First-principles data

CH4O2N2 (space group No. 19) was studied in r2SCAN+rVV10 shifted to the HSE06 gap, where its absorption threshold for vertical transitions at α = 1 μm⁻¹ equals 7.25 eV, its calculated absorption onset energy minus bandgap equals 0.01 eV, its absorption threshold for vertical transitions at α = 10 μm⁻¹ equals 7.41 eV, its α_dir(589 nm) equals 0.00 per μm and its theoretical maximum power conversion efficiency of a 0.5 μm thick solar cell from direct absorption equals 0.0 %.
CoMn2O4 (space group No. 1) was studied in r2SCAN+U, where its hull distance equals 29 meV/atom and its density ρ equals 5.06 g/cm3.
FeAu4 (space group No. 87) was studied in r²SCAN, where its atomic volume equals 17 A^3/atom.
Ca2Zn15Ga2 (space group No. 166) was studied in r²SCAN, where its real permittivity ε′ at 633 nm equals -10 and its optical dielectric constant (imaginary part, 633 nm) equals 39.
Within r2SCAN+rVV10, Sr3Au4As2 (space group No. 12) is found to have an interband ε_2 averaged over 800–2500 nm of 6.4.
Within r2SCAN+rVV10, Al2SbSe4 (space group No. 126) is found to have a calculated E_gap of 2.3 eV.
Sr2Pd3O8 (space group No. 166) was studied in r2SCAN shifted to the HSE06 gap, where its n_o(589 nm) equals 2.61 and its n_c(589 nm) equals 2.29.
Within r²SCAN, Ta6Mo5Ir (space group No. 71) is found to have a reflectivity at 450 nm of 52 %, a reflectivity at 550 nm of 57 %, a reflectivity at 633 nm of 58 % and a reflectivity at 650 nm of 58 %.
Within r2SCAN+rVV10, C12H8Ag2FeN8 (space group No. 15) is found to have a 4d orbital population per Ag atom (occupied states) of 9.7, an occupied Ag 4d band center relative to the valence band maximum of -3.15 eV, a 3d orbital population per Fe atom (occupied states) of 6.5, an occupied Fe 3d band center relative to the valence band maximum of -1.02 eV, a 2p orbital population per C atom (occupied states) of 2.5 and an occupied C 2p band center relative to the valence band maximum of -5.50 eV.
La2NiIr4Ga3 (space group No. 115) was studied in r²SCAN, where its ω_p equals 2.89 eV, its rms electron group velocity at E_F equals 3.24 ×10⁵ m/s, its electrical resistivity times electron MFP equals 20.9 ×10⁻¹⁶ Ω m², its ω_p,min equals 1.70 eV, its Drude plasma energy (maximum over directions) equals 3.34 eV and its ρλ along the most favorable axis equals 16.0 ×10⁻¹⁶ Ω m².
MgAg7Ga2Sn2 (space group Cmmm) was studied in r²SCAN, where its average QTAIM atomic volume of Mg equals 6.2 Å^3, its average QTAIM atomic volume of Ag equals 20.3 Å^3, its average QTAIM atomic volume of Ga equals 17.7 Å^3 and its average QTAIM atomic volume of Sn equals 22.4 Å^3.
Within r2SCAN+rVV10, Sr2ZnO2IBr (space group No. 107) is found to have a valence-band hole effective mass within the ab plane of 0.50 m0.
Rb2GdInO4 (space group No. 164) was studied in r²SCAN, where its E_f equals -2.3 eV atom⁻¹.
La3In4Si (space group No. 140) was studied in r²SCAN, where its ε″ (interband, 3 eV) equals 10 and its ε″ (interband, 5 eV) equals 9.5.
Within r²SCAN, Sr2Pt4CuSn3 (space group No. 115) is found to have a resistivity–mean free path product along the worst axis of 27.2 ×10⁻¹⁶ Ω m².
Within r2SCAN+rVV10, Ca4Rh (space group Cmce) is found to have a Ca–Rh nearest-neighbor distance of 2.72 angstrom.
TlPbGaF6 (space group No. 149) was studied in r²SCAN, where its E_f equals -2.5 eV atom⁻¹.
Li2CrHf2S6 (space group No. 12) was studied in r²SCAN, where its m_h* (∥ b) equals 1.4 m0, its hole mass 14° off [10−1] equals 3.4 m0 and its hole mass 16° off [101] equals 4.3 m0.
La3Cu3Zn8 (space group No. 71) was studied in r²SCAN, where its 5d orbital population per La atom (occupied states) equals 3.0, its La 5d-band center vs. E_F (occupied states) equals -2.21 eV, its 4f orbital population per La atom (occupied states) equals 0.2, its La 4f-band center vs. E_F (occupied states) equals -1.49 eV, its 3d orbital population per Cu atom (occupied states) equals 9.8 and its Cu 3d-band center vs. E_F (occupied states) equals -3.00 eV.
Within r2SCAN+rVV10, FrEuI3 (space group Cmcm) is found to have a net magnetic moment μ of 1.4 μB/atom.
Within r²SCAN, Sc5Ni2Te2 (space group No. 62) (remark: metallic, and in good metals electrons carry most of the heat) is found to have a B/G of 1.83, a longitudinal sound velocity v_L of 5.00 km/s, a S-wave velocity V_S of 2.81 km/s, an average acoustic velocity of 3.13 km/s, a T_Debye of 338 K and a κ_L,min of 0.78 W m⁻¹ K⁻¹.
KGeF3 (space group No. 11) was studied in r2SCAN+rVV10, where its electron effective mass m* equals 2.00 m0.
C14H20N2O (space group No. 2) was studied in r2SCAN+rVV10, where its hull distance equals 148 meV/atom, its cohesive energy equals 4.64 eV atom⁻¹ and its density ρ equals 1.37 g/cm3.
Within r²SCAN, Y2B5 (space group No. 15) is found to have an ω_p of 2.01 eV, an rms electron group velocity at E_F of 3.24 ×10⁵ m/s, an electrical resistivity times electron MFP of 41.9 ×10⁻¹⁶ Ω m², an ω_p,min of 1.88 eV, a Drude plasma energy (maximum over directions) of 2.14 eV and a ρλ along the most favorable axis of 37.0 ×10⁻¹⁶ Ω m².